Calculations on cleavage on the (0001) plane of Hf (space group P63/mmc) with r2SCAN (remark: this method missed its lab check; r2SCAN probably overstates the clean faces' magnetism; leaves out plastic flow and lattice trapping) yield a critical mode-I stress intensity factor from the Griffith criterion of 0.83 MPa m^0.5.